Computed values

Compound, Symmetry, Case, Method, Remark, Result
heavily doped Ge (Fd-3m) with Te substituting for 1.56% of the host atoms (6.8×10²⁰ cm⁻³), -, "periodically repeated neutral dopants, lattice constants fixed at the undoped r2SCAN values, no SOC, L-point conduction band edge", r2SCAN, the same calculation in HSE06 missed its lab check; the band edge that is followed isn't the host's outermost in this method, "theoretical host band gap change from the same number of free electrons alone (jellium countercharge, no dopant atoms) -0.012 eV"
ZrSi2-type HfGe2, -, "r²SCAN geometry, c < a < b setting", r2SCAN + SOC, -, "resistivity–mean free path product for transport along a, constant-λ approximation 20.0 ×10⁻¹⁶ Ω m²; ρ₀λ product along b (constant mean free path approximation) 48.8 ×10⁻¹⁶ Ω m²; ρ₀λ product along c (constant mean free path approximation) 17.5 ×10⁻¹⁶ Ω m²; resistivity-mean free path product ρλ in the constant-λ approximation (from the orientationally averaged conductivity) 23.5 ×10⁻¹⁶ Ω m²"
gas-phase reaction [LiH]2 → 2 LiH, -, -, CCSD(T)//PBE0-D3(BJ), not checked against measurements, ΔH_diss at 298 K 198.8 kJ mol⁻¹
A-La2O3, -, "point defect C_La, charge +3, spin 1, about C1 symmetry, nucleus: O with 5 La at 2.58 to 2.81 Å and 3 O at 2.73 to 2.92 Å, 4.26 Å from the atom with the most spin", HSE06, "a lower, rearranged state exists; not fully relaxed", ¹⁷O principal hyperfine coupling constant (smallest in magnitude) 41.9 MHz; oxygen-17 hyperfine interaction tensor eigenvalue with the middle absolute value 42.1 MHz; ¹⁷O principal hyperfine coupling constant (largest in magnitude) -149 MHz; core-polarization contribution to the ¹⁷O isotropic hyperfine coupling constant 55.0 MHz
the reaction Ru(EtCp)(dmpd)* → Ru(CH3C(CH)CHC(CH2)CH3)(EtCp)* + H* on Ru(0001) precovered with 0.6 dmpd per nm², -, "1.59 nm² cell, dmpd: 2,4-dimethylpentadienyl", harmonic transition-state theory on RPBE//rev-vdW-DF2, "any barrier to entering the layer is left out; may be too fast, as any rise to the separated fragments isn't counted", "log10(reaction probability per collision from the gas) at 300 °C, site blocking by the layer ignored -29.0"
"polar orthorhombic (Pca21) HfO2 with Gd on 6.25% of the cation sites, Ce on 3.12% of the cation sites and compensating vacancies on 1.56% of the O sites", -, "stress-free, one quasi-random Hf29Gd2CeO63 cell", PBEsol, not checked against measurements, tr(ε_∞)/3 5.18
ZnInGaO4, R3m, "point defect Y_Ga, modeled as ordered, uncharged defects at 1E20/cm³", r2SCAN + T-matrix and Boltzmann transport, "this method missed its lab check; the real, disordered material conducts heat much less well", phonon thermal conductivity normal to the c-axis at 300 K 24.2 W/(m K); c-axis lattice thermal conductivity κ_L at 300 K 18.6 W/(m K)
gaseous niobium pentachloride (NbCl5), -, "Cl atom (bonded to Nb; Cl-Nb 2.32 Å; one of 2 alike), in the isolated-molecule limit", RPBE ΔSCF on r2SCAN+rVV10 geometries, "its lab check passed, but lacked some of these elements", binding energy E_b of the chlorine 2p3/2 level with respect to the vacuum level on a scale anchored to one measured peak 205.34 eV; Cl 2p3/2 core-level shift with respect to H-bound Cl in gaseous HCl -2.05 eV
"bare CoSi2(111), ending in a Si-Co-Si trilayer", -, "N atom (bonded to 2 C and Sn, and to Si of the surface; N-C 1.46 to 1.47 Å, N-Sn 2.46 Å, N-surface Si 1.86 Å; one of 2 alike) of intact adsorbed Sn(NMe2)4, coverage 0.91 per nm²", r2SCAN ΔSCF on r2SCAN+rVV10 geometries, "not checked against measurements; partly dissociated, with a bond stretched by over 18%; at best metastable, as a reacted form is lower", "vacuum-referenced N 1s binding-energy shift (using the adsorbate-free surface work function) relative to N bonded to 2 C and Sn in gaseous Sn(NMe2)4 0.43 eV; initial-state ΔBE of N 1s (reference: N bonded to 2 C and Sn in Sn(NMe2)4 vapor, work function of the adsorbate-free surface added) 2.67 eV; final-state (screening) part of the N 1s shift (relative to N bonded to 2 C and Sn in gaseous Sn(NMe2)4, after adding the adsorbate-free surface's work function) -2.24 eV"
"aqueous-phase rupture of the Si–O linkage in Si(OH)F2-OSiH3, a cluster mimicking SiO2, by a pair of HF molecules", -, "1 M pre-complexed etchant, +3 explicit H2O, associative route", ωB97M-V/SMD//B3LYP-D4, this method missed its lab check; the change with temperature is unreliable, maximum Gibbs energy rise from the reactants or any minimum to a later transition state at 80 °C 46.9 kJ mol⁻¹; log10 of the Eyring rate constant per bond (s⁻¹) at 80 °C and 1 M preassociated etchant 5.9
amorphous SiO2 with 4.1 F per nm², -, "etch step (*O)SiF3 + CF4(g) → *OCF3 + SiF4(g) (CF4 breaking the last Si-O back bond; once the site has reacted with 1 HF), at the Si that starts bonded to F at 1.56, F at 1.57, F at 1.57 and O at 1.61 Å, whose 1.61 Å bond breaks, 1.45 nm² cell", r2SCAN+rVV10, "one edge is a state of the slab's back; one patch of a glass that a learned potential made; one site of one small amorphous model; the surface is metastable, as it has a lower form", "E_HOMO (slab, before reaction, vs. vacuum) -8.87 eV; vacuum-aligned LUMO level of the starting slab -2.41 eV; highest occupied energy level of the slab relative to vacuum after the reaction step and removal of any gaseous product -8.86 eV"
"MoSe2 (4 ML, layer sequence AbA BcB CbC BcB)", -, "stacking notation starts at the bottom, capitals mark anions", rev-vdW-DF2, not checked against measurements, E_VBM − E_vac (top side) -5.252 eV; E_CBM w.r.t. the vacuum above the top surface -4.318 eV
one Na atom on defect-free freestanding single-layer 1T-PtS2, -, in its adsorbed configuration, r2SCAN+rVV10, the spin state depends on the k-mesh, μ_Na (Hirshfeld) 0.04 μB; net spin moment 1 μB
WCl6/fluorinated m-HfO2(-111) (18.3 F nm⁻²), -, "non-dissociative adsorption, θ = 0.76 nm⁻²", rev-vdW-DF2//r2SCAN+rVV10, "not checked against measurements; the surface is metastable, as it has a lower form", "E_slab+ads − E_slab − E_ads,free -0.39 eV"
β-Si3N4(0001) with 6.0 surface NH2 and 6.0 surface NH species per square nanometre, -, "reaction N-HfCl(NH2)2* + NH3 → N-Hf(NH2)3* + HCl (co-reactant's ligand exchange; following N-H* + HfCl4 → N-HfCl3* + HCl and then N-HfCl3* + NH3 → N-HfCl2(NH2)* + HCl and then N-HfCl2(NH2)* + NH3 → N-HfCl(NH2)2* + HCl; the grafted Hf is bonded to one N and three NH2 of the surface), surface cell area 1.50 nm²", transition-state theory on HSE06-D3(BJ)//r2SCAN+rVV10, r2SCAN+rVV10 missed its lab check on barriers; the products lie above the transition state, "log10(rate/s⁻¹) per free site from the gas at 1 Torr, 100 °C -4.5; log10(rate/s⁻¹) per free site from the gas at 1 Torr, 200 °C -3.1; log10(rate/s⁻¹) per free site from the gas at 1 Torr, 300 °C -2.1; log10(rate/s⁻¹) per free site from the gas at 1 Torr, 400 °C -1.4; log10[k(100 °C)/s⁻¹], starting from the adsorbed state -0.5; log10[k(200 °C)/s⁻¹], starting from the adsorbed state 2.1"
gaseous CHF2CN, -, name: difluoroacetonitrile, binary-encounter-Bethe (BEB) theory on Hartree-Fock orbitals with an ωB97M-V threshold, not checked against measurements, ⟨σ_ion v⟩ for Maxwellian electrons at kT_e = 2 eV 2.5e-17 m³/s; ⟨σ_ion v⟩ for Maxwellian electrons at kT_e = 3 eV 3.6e-16 m³/s; ⟨σ_ion v⟩ for Maxwellian electrons at kT_e = 5 eV 3.7e-15 m³/s; ⟨σ_ion v⟩ for Maxwellian electrons at kT_e = 10 eV 2.8e-14 m³/s
polar o-phase (Pca21) Hf0.5Zr0.5O2 (011) film with 8 layers of metal ions and vacuum on both sides, -, "polarization along c, alternating Hf and Zr planes, 3 O replaced by NH per 37 Å² cell on each surface", one-shot HSE06 on r2SCAN+rVV10 orbitals and geometries, "not checked against measurements; includes the effect of the field from its faces' net charge; it may have no barrier to the lower form; rough, as the bare film leaves this phase; only metastable", "reaction energy relative to the bare film per O replaced by NH, with NH3 consumed and H2O released (negative if favorable) 1.257 eV"
aqueous silicon–hydrogen bond oxidation in the Si(SiH3)2F–H cluster model of Si with HO2⁻ as the oxidant, -, "3 additional explicit water molecules, 1 M etchant, stepwise oxidation", ωB97M-V/C-PCM//B3LYP-D4, "this method missed its lab check; the change with temperature is unreliable; probably too high, as this functional overestimates saddles with a long O-O bond", base-10 logarithm of the per-bond Eyring rate in s⁻¹ at 80 °C and an etchant concentration of 1 mol L⁻¹ 1.9
BN, F-43m, "point defect N_B, net charge 0 e", r2SCAN, "such values missed their lab check, which had only other elements", "mean initial-state B 1s binding energy shift of 3 atoms at 2.3 Å from the defect centre, relative to the pristine crystal 0.09 eV; mean initial-state B 1s binding energy shift of 6 atoms at 2.6 Å from the defect centre, relative to the pristine crystal 0.36 eV; mean initial-state B 1s binding energy shift of 3 atoms at 2.9 Å from the defect centre, relative to the pristine crystal -0.75 eV"
Al(CH3CH(CH3)O)(CH3) adsorbed on Al-terminated γ-TiAl(110), -, -, rev-vdW-DF2, -, shortest adsorbate-to-substrate Al–Ti bond distance 2.71 Å; d_min(Al_ads-Al_surf) 2.77 Å; shortest adsorbate-to-substrate O–Al bond distance 1.87 Å; Al–C bond distance in the adsorbate 1.98 Å; d(C–C) in the adsorbate 1.52 Å; Al–O bond distance in the adsorbate 1.88 Å
polar orthorhombic Pca2₁ ZrO2 with Al on an Zr site paired with a vacant O site at the 180° domain wall on (100), -, "with the tetragonal pattern reversed and the polar layers in register, charge +1, defect at (0, 0, 0) and (0.25, -0.25, 0.25) of the non-polar parent's cell, 3-fold O site, one defect per 51 Å² of wall", LDA on r2SCAN+rVV10 geometries, "not checked against measurements; the defect changes its form as the wall passes; a layer can be half reversed, so the wall's places are only nominal; uncorrected for its images' field, which can attract the wall", domain-wall binding energy of the defect (positive = bound) 0.883 eV
Co, P63/mmc, "cleavage through a sheet of P on Co sites in the (0001) plane, 4.78 P per nm² or 1 per 4 primitive cells of the plane, neutral cell, cut between atomic planes 1.98 Å apart", r2SCAN+rVV10 on rescaled PBEsol geometries, not checked against measurements, "change in rigid work of separation per P atom relative to the pure crystal -1.27 eV; peak tensile stress in unrelaxed cleavage, approximated by the stress at PBEsol's peak-stress opening 29.6 GPa; relative change in peak traction with respect to the pure crystal, estimated at the PBEsol peak opening -19.7 %"
chlorine–zinc neutral-atom pair in isolation, -, lowest-energy electronic state found, scalar-relativistic r2SCAN, -, E_HOMO at R = 0.2 Å -4.61 eV; E_HOMO at R = 0.25 Å -3.97 eV; E_HOMO at R = 0.3 Å -3.30 eV; E_HOMO at R = 0.35 Å -2.98 eV; E_HOMO at R = 0.4 Å -3.34 eV; E_HOMO at R = 0.45 Å -3.58 eV
dissociative attachment process e + AlCl2(OH) → Cl + AlCl(OH)⁻ in the gas phase, -, -, r2SCAN-D4//ωB97X-D3(BJ), not checked against measurements, "E_th (thermochemical, 0 K) 3.21 eV"